Simulation summary

At the PBEsol level, the amorphous phase of Ru80Si20 (melt-quench model) (remark: a learned potential made the glass) shows a density of states at the Fermi level of 0.89 states/(eV atom).